GeSb2Se4, sheet by r²SCAN+rVV10 => theoretical minimum direct energy gap 0.490 eV
vacancy-ordered double perovskite Rb2TiCl6, lattice parameters set to K2TiCl6 values by r²SCAN => theoretical minimum direct energy gap 2.468 eV
Al8P2As3Sb3 (P3m1) by HSE => theoretical minimum direct energy gap 0.887 eV
cubic Cs2AgAlCl6 (#225) by GGA-PBEsol => theoretical minimum direct energy gap 2.047 eV